Computed values

1. W2Si3As3SeS3 (P-6), temperature: 300, mass of: W, mass: 96.0: Boltzmann equation in r2SCAN+D4, with W's mass set to 96 wave-like tunneling fraction of the lattice thermal conductivity at 300 K from the Boltzmann transport equation in r2SCAN with the mass of one element altered 0.63 %, relative weight of four-phonon processes in the scattering of heat-conducting phonons at 300 K after changing the mass of one atomic species (r2SCAN Boltzmann transport) 7.5 %, phonon mean free path at 50% cumulative lattice thermal conductivity at 300 K (BTE, r2SCAN, one element's mass changed) 268.3 nm, κ_L along a at 300 K (BTE, r2SCAN, one element's mass modified) 86.17 W m⁻¹ K⁻¹, b-direction κ_ph at 300 K from the Peierls–Boltzmann equation at the r²SCAN level, with one element assigned a different atomic mass 86.17 W m⁻¹ K⁻¹, c-axis lattice thermal conductivity at 300 K from the Boltzmann transport equation in r2SCAN with the atomic mass of one element altered 1.43 W m⁻¹ K⁻¹
2. cubic double perovskite Sr2AlTaO6, temperature: 300, grain: 20: r2SCAN lattice thermal conductivity along the most conductive direction at 300 K (BTE, r2SCAN) 9.45 W m⁻¹ K⁻¹, isotope-pure κ_ph at T = 300 K, averaged over directions (BTE, r2SCAN) 9.47 W m⁻¹ K⁻¹, r2SCAN BTE 4ph share of heat-carrying phonon scattering at T = 300 K 15.0 %, phonon mean free path at 50% cumulative lattice thermal conductivity at 300 K (BTE, r2SCAN) 6.8 nm, lattice thermal conductivity along the a axis at 300 K from the Boltzmann transport equation with r2SCAN 9.45 W m⁻¹ K⁻¹, κ_L along b at 300 K (r2SCAN, phonon BTE) 9.45 W m⁻¹ K⁻¹
3. GaTeBr (Pnnm), scheme: MBD-FI, parts: layers: HSE06+MBD-FI (on r2SCAN+D3's structures) HSE06 exfoliation energy per unit area with many-body dispersion (MBD-FI) 10.5 meV/Å²
4. IrZnGa2 (P42nm): r2SCAN computed direct band gap 0.94 eV
5. HgZn2Te3 (Cmc21): HSE06 atomic volume 30.9 A^3/atom
6. X2-Sc2SiO5 (C2/c): r2SCAN shear modulus G 70 GPa, Young's modulus (Y) 178 GPa
7. Ag2CuPO4 (P1): a fit to the RPA's screening (on r2SCAN's bands) range-separation parameter μ 1.42 Å⁻¹
8. Rb2WO3(TeO3) (P213), (1 1 0) face: r2SCAN ionization potential 6.20 eV
9. CaMg2AsP (P3m1): r2SCAN ΔE_f -1.14 eV atom⁻¹
10. Zn2W3O8 (P63mc), temperature: 300: Boltzmann equation in r2SCAN lattice thermal conductivity (κ_xx + κ_yy + κ_zz)/3 at 300 K in r2SCAN 11.9 W m⁻¹ K⁻¹, minimum principal component of κ_ph(300 K) from the BTE at the r²SCAN level 6.97 W m⁻¹ K⁻¹, ratio of κ_L in the most conductive direction to that in the least conductive at 300 K (Boltzmann transport, r²SCAN) 2.06, average phonon broadening relative to mode frequency at 300 K from the BTE with the r2SCAN functional 1.10 %, proportion of κ_L due to wave-like phonon tunnelling at 300 K (Boltzmann equation, r2SCAN) 2.00 %
11. TlAg2InO4 (P-3m1): HSE06 atomic volume 15.5 A^3/atom
12. AlN (P4332): r2SCAN magnetization M 0.00 Bohr magnetons per atom
13. RuOs3Si4 (Im-3m): r2SCAN incompressibility 310 GPa
14. CaHfH4 (I41/amd): r2SCAN crystal density 6.07 g/cm^3, decomposition energy ΔE_d (compound minus competing phases) 36 meV per atom, cohesive energy of the solid 3.53 eV atom⁻¹, Fermi-level density of states 0.24 per eV per atom
15. Ta2Ru4ZnSn (P4/mmm): HSE06 magnetization M 0.00 Bohr magnetons per atom
16. Nb2Cr2C3(1 0 1) surface (C2/m): r2SCAN E_vac − E_F 3.81 eV
17. KBaPrTeS2 (Cmcm): r2SCAN+rVV10 atomic volume 32.0 A^3/atom
18. BiSnSbO6 (P312), (10-11) surface: r2SCAN specific surface energy 0.94 J m-2
19. Sc2TcCu (Fm-3m): r2SCAN+rVV10 atomic volume 16.6 A^3/atom
20. La3YSb4Te4 (Cm): r2SCAN+rVV10 incompressibility 57 GPa
21. Ba3Mg6Bi5Sb (P-3m1), (01-16) surface: r2SCAN ionization potential 3.81 eV
22. BaFeN3 (Cmcm): PBEsol (remark: the magnetic order is undecided) magnetization M 0.00 Bohr magnetons per atom
23. RbInTe2 (I4/mcm): HSE06 computed band gap E_g 1.94 eV
24. NaBa3Ca3 (I4mm): r2SCAN magnetization M 0.08 Bohr magnetons per atom
25. CdBi2O (Pmna), wavelength: 1550, thickness: 10: r2SCAN, for the best-conducting or the mean polarisation (remark: above a zero of ε1 at 5.35 eV that is too damped to count) energy of the lowest-lying plasmon mode for the most conducting or the mean polarization 10.56 eV
26. SrF2 (P63/mmc): HSE06+D3 magnetization M 0.00 Bohr magnetons per atom
27. BaB3N3F2 (P321): the Bethe-Salpeter equation (on r2SCAN's bands) Bethe-Salpeter binding energy E_b of the first singlet exciton 1.156 eV, energy of the first bright exciton relative to the lowest singlet exciton 0.000 meV, energy difference ΔE between the first non-dark singlet state and the lowest singlet state 0.000 meV, total oscillator strength per unit volume of the lowest-energy bright exciton 12.20 per nm³, first bright exciton's oscillator strength in its most strongly absorbed polarisation 18.3 per nm³, energy of the lowest singlet exciton relative to the lowest triplet 110.5 meV
28. Ge2Te3 (R-3m), spin-orbit: if heavy: Eliashberg theory (on r2SCAN's linear response, with PBEsol's spin-orbit correction) ξ_0 (clean limit, r2SCAN + any SOC correction) 62 nm, relative width of the superconducting gap distribution on the Fermi surface in r2SCAN, with any spin-orbit coupling correction 18 %, λ × mean-squared phonon energy from r2SCAN (SOC correction included, if any) 93 meV²
29. Y3AgCuAuTe6 (P3): r2SCAN magnetization M 0.00 Bohr magnetons per atom
30. BaY3Te4 (R-3m): r2SCAN+rVV10 ΔE_f -1.68 eV atom⁻¹
31. NdAlO3 (R-3c): GW (G0W0 from r2SCAN) (remark: 4f levels left out) computed band gap E_g 6.66 eV
32. ZrNbB2S (P3m1): r2SCAN ΔE_f -1.12 eV atom⁻¹